Calculated properties

We ran r2SCAN+rVV10 on the etch step Br2(g) → Br (on 1 Mg) + Br (on 1 O) (Br2 breaking its Br-Br bond) on bare MgO(100) (1.41 nm² cell) (remark: the product is barely a minimum) and found that its μ⊥(products adsorbed) − μ⊥(initial surface) per cell, positive toward the vacuum is -0.94 e Å. We ran PBEsol + Landauer transport on the Σ59 (553)[1-10] symmetric tilt grain boundary in CsCl-type RuAl (remark: the same calculation in r2SCAN missed its lab check on pure metals' clean boundaries) and found that its RA product is 1.03 fΩ m², its mean electron reflectance is 58.8 % and its specific Landauer conductance (per unit area) is 0.5699 ×10¹⁵ S/m². We ran B2GP-PLYP-D3(BJ)//ωB97X-D3(BJ) on the gas-phase dissociative ionization e⁻ + NiCl2(NCMe) → NiCl2 + MeCN⁺ + 2 e⁻ (NCMe: acetonitrile) (remark: not checked against measurements) and found that its thermochemical threshold Eth(0 K) is 13.06 eV. When Co(CH3CH(CH3)NCHCNCH(CH3)CH3) adsorbed on Co/Si-terminated CoSi(100) precovered with 12.8 Si per nm² (1.56 nm² surface supercell) is calculated with rev-vdW-DF2 (remark: this method missed its lab check on clean surfaces), the formation energy relative to Co(s), CH₄(g), NH₃(g) and H₂(g) is 5.80 eV and the change in adsorbate binding energy from the clean surface (positive = weakened, negative = strengthened) is -0.22 eV. When a Zn atom (bonded to 3 O; to 4 O without the defect; 2.97 Å from the defect) at an O vacancy (charge +2; the missing O was bonded to 1 In, 1 Ga and 2 Zn; nearest metals In at 2.2 Å, Zn at 2.6 Å, Zn at 2.8 Å, Ga at 2.9 Å and Zn at 3.0 Å) in amorphous InGaZnO_x (In/Ga/Zn molar ratio 5/1/6) is calculated with r2SCAN meta-GGA (remark: not checked against measurements; a learned potential made the glass; the structure isn't a minimum in HSE06; without the cell's charged background, about 0.2 eV higher per unit of positive charge; with the core hole its sign may differ), the initial-state Zn 1s core-level binding energy shift relative to the Zn average in the defect-free film is 0.48 eV and the Zn 1s BE shift (initial state only, same atom, defective minus pristine) is 0.49 eV. We ran HISS on the point defect Rh_{Si} in beta-silicon nitride (P6₃/m, no. 176) (spin state with total moment 1 μB for defect charge 0 and 2 μB for defect charge -1) (remark: such values missed their lab check) and found that its relaxation energy in charge state 0, from the equilibrium geometry of charge state -1 is 0.76 eV, its Huang–Rhys factor in charge state 0, starting from the geometry of charge state -1 is 13, its 1D effective phonon energy ħΩ, charge 0, 0/-1 CCD is 51 meV, its relaxation energy in charge state -1, from the equilibrium geometry of charge state 0 is 0.81 eV, its Huang–Rhys factor in charge state -1, starting from the geometry of charge state 0 is 14 and its 1D effective phonon energy ħΩ, charge -1, 0/-1 CCD is 50 meV. When the point defect Cu_{Nb} in body-centered cubic niobium is calculated with r2SCAN meta-GGA (remark: the same calculation in PBEsol missed its lab check), the trace of the relaxation volume tensor is -6.0 Å³, the slope of the defect formation energy versus biaxial strain in the (110) plane (tensile positive) is 30 meV/% and the dE_f/dε (uniaxial stress ∥ [100], tensile ε > 0) is 20 meV/%. When a Zn atom (bonded to 4 O and 1 H; to 4 O without the defect; 1.86 Å from the defect) at interstitial H (charge -1; as H on metal; nearest metals In at 1.8 Å, Zn at 1.9 Å, In at 2.7 Å, Zn at 2.8 Å and Zn at 3.6 Å) in amorphous InGaZnO_x (In/Ga/Zn molar ratio 5/1/3) is calculated with r2SCAN meta-GGA (remark: not checked against measurements; a learned potential made the glass; usually not the lowest form at this charge; without the cell's charged background, about 0.2 eV higher per unit of positive charge; with the core hole its sign may differ), the initial-state Zn 1s core-level binding energy shift relative to the Zn average in the defect-free film is -0.29 eV and the Zn 1s BE shift (initial state only, same atom, defective minus pristine) is -0.15 eV.